Calculated properties

LaFeRhGe2 (space group I-4m2) / r2SCAN / mean net atomic charge of La from Bader analysis 1.54 e / mean net atomic charge of Fe from Bader analysis 0.33 e / mean net atomic charge of Rh from Bader analysis -0.79 e / mean net atomic charge of Ge from Bader analysis -0.54 e
LaBiS3 (space group P21/m) / r2SCAN+rVV10 / mean net atomic charge of La from Bader analysis 1.92 e / mean net atomic charge of Bi from Bader analysis 1.39 e / mean net atomic charge of S from Bader analysis -1.10 e
CaRuRh2Ga4 (space group R-3m) / r2SCAN / mean net atomic charge of Ca from Bader analysis 1.41 e / mean net atomic charge of Ru from Bader analysis -0.59 e / mean net atomic charge of Rh from Bader analysis -0.93 e / mean net atomic charge of Ga from Bader analysis 0.26 e
C14H10O2N2Cl2 (space group P-1) / r2SCAN+rVV10 / mean net atomic charge of C from Bader analysis 0.22 e / mean net atomic charge of H from Bader analysis 0.17 e / mean net atomic charge of O from Bader analysis -1.25 e / mean net atomic charge of N from Bader analysis -0.91 e / mean net atomic charge of Cl from Bader analysis -0.24 e
Tutton's salt Rb2Ni(SO4)2·6H2O / r2SCAN+U / mean net atomic charge of Rb from Bader analysis 0.91 e / mean net atomic charge of Ni from Bader analysis 1.41 e / mean net atomic charge of H from Bader analysis 0.64 e / mean net atomic charge of S from Bader analysis 4.06 e / mean net atomic charge of O from Bader analysis -1.36 e
CrFeB2 (space group Amm2) / r2SCAN / mean net atomic charge of Cr from Bader analysis 0.92 e / mean net atomic charge of Fe from Bader analysis 0.46 e / mean net atomic charge of B from Bader analysis -0.69 e
RbBa2PuI8 (space group P2/m) / r2SCAN+U / mean net atomic charge of Rb from Bader analysis 0.84 e / mean net atomic charge of Ba from Bader analysis 1.54 e / mean net atomic charge of Pu from Bader analysis 1.83 e / mean net atomic charge of I from Bader analysis -0.72 e
Sr3Pd4Bi2 (space group C2/m) / r2SCAN+rVV10 / mean net atomic charge of Sr from Bader analysis 1.38 e / mean net atomic charge of Pd from Bader analysis -0.80 e / mean net atomic charge of Bi from Bader analysis -0.48 e
Na3LiTl4Br8 (space group R-3m) / r2SCAN+rVV10 / mean net atomic charge of Na from Bader analysis 0.87 e / mean net atomic charge of Li from Bader analysis 0.92 e / mean net atomic charge of Tl from Bader analysis 0.66 e / mean net atomic charge of Br from Bader analysis -0.77 e
Sc4Hf2Sn3N3 (space group C2/c) / r2SCAN / mean net atomic charge of Sc from Bader analysis 1.55 e / mean net atomic charge of Hf from Bader analysis 1.59 e / mean net atomic charge of Sn from Bader analysis -1.09 e / mean net atomic charge of N from Bader analysis -2.03 e
TiIrZn (space group Cmcm) / r2SCAN / mean net atomic charge of Ti from Bader analysis 1.54 e / mean net atomic charge of Ir from Bader analysis -1.72 e / mean net atomic charge of Zn from Bader analysis 0.18 e
RbMg2TlBi2 (space group P4mm) / r2SCAN+rVV10 / mean net atomic charge of Rb from Bader analysis 0.74 e / mean net atomic charge of Mg from Bader analysis 1.50 e / mean net atomic charge of Tl from Bader analysis 0.22 e / mean net atomic charge of Bi from Bader analysis -1.97 e
La2Ni4AlSi3 (space group P-4m2) / r2SCAN / mean net atomic charge of La from Bader analysis 1.51 e / mean net atomic charge of Ni from Bader analysis -0.90 e / mean net atomic charge of Al from Bader analysis 1.47 e / mean net atomic charge of Si from Bader analysis -0.30 e
LaYAg3 (space group Cmcm) / r2SCAN / mean net atomic charge of La from Bader analysis 1.48 e / mean net atomic charge of Y from Bader analysis 1.57 e / mean net atomic charge of Ag from Bader analysis -1.01 e
K2SbCl5 (space group P21/c) / r2SCAN+rVV10 / mean net atomic charge of K from Bader analysis 0.87 e / mean net atomic charge of Sb from Bader analysis 1.67 e / mean net atomic charge of Cl from Bader analysis -0.68 e
LaY2MgN (space group P4/mmm) / r2SCAN / mean net atomic charge of La from Bader analysis 0.86 e / mean net atomic charge of Y from Bader analysis 1.17 e / mean net atomic charge of Mg from Bader analysis -1.17 e / mean net atomic charge of N from Bader analysis -2.03 e